Computed values

monoclinic MnAl2Se2S2 [C2, #5] by r²SCAN -> electron effective mass mn* (density of states) 2.2 m_0, effective density of states for electrons at T = 300 K 8e+19 cm^-3, energy separation to the next conduction band of the same spin 0.02 eV, hole effective mass mh* 3.5 m_0, density of states effective mass of holes 4.1 m_0, effective density of states in the valence band at 300 K 2.1e+20 cm^-3
CrMnGaC [R3m] by r²SCAN -> density of states at the Fermi level 0.29 per eV per atom
Sr3Ir4In4 [I-43m] by r²SCAN -> unscreened plasma frequency 2.37 eV, rms electron group velocity at EF 2.83 ×10⁵ m/s, ρλ 27.2 ×10⁻¹⁶ Ω m²
triclinic TlNpH2F8 [P-1, #2] by r2SCAN+rVV10 -> valence-band separation Ev1 − Ev2 within the VBM spin channel 0.36 eV, magnitude of the VBM offset between spin channels 1.02 eV